PET-OMat-S (machine-learned potential) gives SnAl7 [P4/mmm, No. 123] a heat of formation of 0.07 eV/atom. MACE-MPA-0 (machine-learned potential) predicts that MnFeCo3Ni3 [R-3m, No. 166] has a heat of formation of -0.04 eV/atom. PBE+D3(BJ) predicts that CaZnCl4 [P2/m, No. 10] has a heat of formation of -1.82 eV/atom. PBEsol predicts that Cs4ZrGeCl12 [R-3m, No. 166] has a heat of formation of -1.80 eV/atom. r2SCAN+rVV10 predicts that NbMo3Se2Te6 [Cm] (remark: doubtful: it includes the strain energy of another functional's geometry) has a heat of formation of -0.44 eV/atom. PBE predicts that Sn5S3Se2 [Imm2, No. 44] has a heat of formation of -0.41 eV/atom. PBEsol gives MgHfZr2 [Pmm2, No. 25] a heat of formation of 0.09 eV/atom. PBE+U gives NaCo2F7 [C2/c, No. 15] a heat of formation of -2.39 eV/atom. PBEsol gives Hf2ZrNiSi4 [Pm, No. 6] a heat of formation of -0.66 eV/atom. PBEsol predicts that Hf6ReGa2 [P-62m, No. 189] has a heat of formation of -0.32 eV/atom. PBE predicts that VW2MoSi8 [P2/m, No. 10] has a heat of formation of -0.40 eV/atom. PET-MAD-S 1.6 (machine-learned potential) predicts that Mg3SSe2 [P-3m1] has a heat of formation of -1.54 eV/atom. PBE gives YbSnWO6 [P4mm, No. 99] (remark: doubtful: it includes the strain energy of another functional's geometry) a heat of formation of -2.14 eV/atom. PBE+U gives V2InO5 [Pmmn, No. 59] a heat of formation of -2.18 eV/atom. PET-OMAD-S (machine-learned potential) predicts that W2NbC3 [Immm, No. 71] has a heat of formation of -0.08 eV/atom. PBE gives Pb3CdSSe3 [R3m, No. 160] (remark: doubtful: it includes the strain energy of another functional's geometry) a heat of formation of -0.52 eV/atom.